Q: What does TASK give for a near-interface O vacancy with 2 N substituted for 2 O beside it, for amorphous HfO2 on amorphous SiO2 (a-HfO2 side of interface 1, d = 1.2 Å) (remark: one site in one model; a metastable level in HSE06; involves a charge at which two N have bonded as N2 or its anion; a nearby site is lower; a lower state of another sort isn't counted; the defect moves or rebonds away from this site; includes a wider rearrangement of the stack; an unsure charge correction; the same calculation in HSE06 missed its lab check)?
A: The +4/+3 CTL referenced to the VBM of amorphous HfO2 is 1.97 eV.